Simulation summary

r²SCAN gives orthorhombic F6LaNp [Imm2, orthorhombic] a net spin moment of 0.50 μB/atom.

r²SCAN gives monoclinic Ca5N4Pu [C2/m, monoclinic] a net spin moment of 0.00 μB/atom.

r2SCAN+rVV10 gives monoclinic Cl8Na2PbTc [P2/m, monoclinic] a net spin moment of 0.00 μB/atom.

r2SCAN+U predicts that cubic CrO6Sr2V [Fm-3m, cubic] has a net spin moment of 0.00 μB/atom.

r²SCAN predicts that Sc8Fe2Pt [C2/m] has a net spin moment of 0.00 μB/atom.

r²SCAN predicts that Na2PuS3 [C2/m] has a net spin moment of 0.67 μB/atom.

r²SCAN predicts that tetragonal Ni6SeSnTe [I4mm, tetragonal] has a net spin moment of 0.03 μB/atom.

r²SCAN gives hexagonal Cu3Rh2Y [P6/mmm, hexagonal] a net spin moment of 0.13 μB/atom.

r2SCAN+U gives RbFePaO5 [C2/c] a net spin moment of 0.00 μB/atom.

r²SCAN predicts that NiRh4ZnGa2 [P4/mmm] has a net spin moment of 0.28 μB/atom.

r2SCAN+U+rVV10 gives monoclinic Cl5FeKLi [C2/c, monoclinic] a net spin moment of 0.00 μB/atom.

r²SCAN gives tetragonal FeGa5Zr [P4/mmm, tetragonal] a net spin moment of 0.00 μB/atom.